A neutral missing ruthenium atom in RuZr5 (space group P4/mmm) (24-atom cell, Zr-rich) was studied in PET-OMat-S (machine-learned potential), where its ΔEf equals 0.70 eV.

Platinum substituting for lithium in ZrBa2Li2S5 (space group C2/m) (1 in 6) was studied in DD-r²SCANH, where its computed energy gap between occupied and unoccupied states equals 1.478 eV, its cell spin magnetic moment equals 1 Bohr magnetons and its maximum spin magnetic moment on a single atom equals 0.498 Bohr magnetons.